compound; space group; system; measured; theory; E_f [eV atom⁻¹]
NaAgS; C2/m; -; -; DFT (r2SCAN); -0.74
VOBr; R-3; -; -; DFT (PBE); -1.43
MoBO3; R-3c; -; -; r2SCAN+U; -2.38
KBiF6; P-31c; -; -; DFT-LDA; -2.35
RbOH; Cmc2_1; -; RbOH (P21/m): formation enthalpy -418 kJ/mol (298.15 K); DFT (r2SCAN); -1.41
Ba2CrOsO6; P63/mmc; -; -; r2SCAN+U; -2.41
PbIF7; P-42_1m; -; -; DFT (PBE); -1.80
LiTl2RhCl6; P-3m1; -; -; r2SCAN+rVV10; -1.32
MgC2; C2/c; -; MgC2 (P42/mnm): formation enthalpy 21 kcal/mol (298 K); DFT (r2SCAN); 0.34
(NS2Cl4)2(SO4); P1; -; -; r2SCAN+D4; -0.34
KCoCl3; Pm-3m; -; -; r2SCAN+U; -1.52
TlAsTe2; R-3m; -; -; r2SCAN+rVV10; -0.12
trirutile-type NiTa2O6; -; -; -; r2SCAN+U; -2.79
YRh4Si2; P4_2/mnm; -; -; DFT (PBE); -0.89
TaMoCl7; P4_2/mmc; -; -; r2SCAN+U; -1.35
Ac2Cu2O5; P4/mbm; -; -; DFT (r2SCAN); -2.39
ScGaO3; P6_3/mmc; -; -; hybrid DFT (HSE06); -2.83
Li4Fe3RuO8; R-3m; -; -; r2SCAN+U; -1.82
BaPd3Si2; P6/mmm; -; -; DFT (r2SCAN); -0.67
Ca(ClO4)2; I-4; -; Ca(ClO4)2 (Pbca): formation enthalpy -176.09 kcal/mol (298 K); DFT (r2SCAN); -0.64
TaSCl3; Pc; -; -; r2SCAN+rVV10; -1.47
cubic V3Si; -; treated as non-magnetic; V3Si (cubic, Pm-3n): formation enthalpy -154.9 kJ/mol, or -0.4014 eV/atom; DFT (r2SCAN); -0.51
rhombohedral perovskite LaAlO3; -; -; formation enthalpy -3588 kJ/mol for La2Al2O6 (298 K); DFT (r2SCAN); -3.63
Ag4SiSe4; P-43m; -; -; DFT (r2SCAN); -0.17
Ag3AsO4; R3c; -; Ag3AsO4 (P-43n): formation enthalpy -634.6 kJ/mol; hybrid DFT (HSE06); -0.68
CaPt2P2; I4/mmm; -; -; r2SCAN+rVV10; -0.82
Cu4Zn3Ga6; R3; no spin; -; DFT (r2SCAN); 0.05
HgFe2Se4; Fd-3m; -; -; r2SCAN+rVV10; -0.25
KScO2; Fd-3m; -; -; DFT (r2SCAN); -2.90
zinc-blende LiCl; -; -; LiCl (NaCl structure, Fm-3m): formation enthalpy -96 kcal/mol (298 K); r2SCAN0; -2.11
SrCuPt2O6; Cmmm; -; -; DFT (r2SCAN); -1.18
SbNS2F6; C2/m; -; -; r2SCAN+rVV10; -1.66